BaCoSeSO8 (Cm); WC (remark: doubtful: it includes the strain energy of another functional's geometry); formation energy -1.44 eV per atom
Co2Mo (P63/mmc); MS1 (remark: doubtful: it includes the strain energy of another functional's geometry); formation energy 0.08 eV per atom
NbHf3CN2 (I4mm); DFT-r2SCAN; formation energy -1.27 eV per atom
Li2BaGeO4 (I-42m); DFT-r2SCAN; formation energy -2.37 eV per atom
Pt2Ta3ZrGe4 (Cm); vdW-DF3-opt2; formation energy -0.41 eV per atom
Pb6Sn4S6Te3Se (Cm); PET-MAD-S 1.6 (machine-learned potential); formation energy -0.52 eV per atom
CsIF6 (R-3); DFT-PBEsol; formation energy -2.04 eV per atom
Zn8Pt2Mn (Immm); SOGGA (remark: not the ground state; doubtful: it includes the strain energy of another functional's geometry); formation energy -0.22 eV per atom